* Hg2Ca3As4 (C2/m): PET-OMat-S (machine-learned potential) G_VRH 20.38 GPa, Young's modulus E in the Hill approximation 52.93 GPa, VRH Poisson's ratio 0.298, longitudinal acoustic velocity (polycrystalline average) 3.393 km s⁻¹, isotropic aggregate VS 1.818 km s⁻¹, Debye temperature ΘD from the average sound velocity 207.9 K
* Zr6AuBi2 (P-62m): r²SCAN V/N 23.1 Å³ per atom
* CuInGe2O6 (R3): MACE-MPA-0 (machine-learned potential) V/N 11.2 Å³ per atom
* CdCuAgSiS4 (I-4): BLYP average electron effective mass 0.16 m₀
* AlSc5ZrAs2 (Amm2): PET-MAD-S 1.6 (machine-learned potential) V/N 20.6 Å³ per atom
* CuNa5O2Te (P4/mmm), +1.2% shear strain between [100] and [001]: GGA-PBEsol average electron effective mass 0.47 m₀
* ZrSi3C4 (Amm2): GFN1-xTB (tight binding) (remark: doubtful) hole effective mass mh* harmonically averaged over directions 5.473 m₀
* Cd2MgSSe2 (Cm): PET-OMat-S+D3(BJ) (machine-learned potential) ΔEf -0.83 eV/atom
* Sc2Sr2O5 (P4/mmm), -0.75% biaxial strain in the (100) plane: MACE-MPA-0+D3(BJ) (machine-learned potential) E_strained − E_unstrained 0.371 meV atom⁻¹, ⟨σ∥⟩ (tension positive) -0.602 GPa
* YRuH6 (C2/m): r²SCAN mass density 5.098 g/cm3, mean nearest-neighbour (NN) spacing 1.771 angstrom, cell parameter a 7.140 angstrom, lattice parameter b 4.667 angstrom, lattice parameter c 4.468 angstrom, lattice angle β of the conventional cell 120.9 degrees
* β-acetonitrile (C2H3N) (Cmc2_1), +1.5% uniaxial strain along [010]: HSE06+D3 theoretical energy band gap 8.19 eV
* Co2Pt (Cmcm), -3.6% uniaxial strain along [100]: HSE net magnetic moment μ 1.50 Bohr magnetons per atom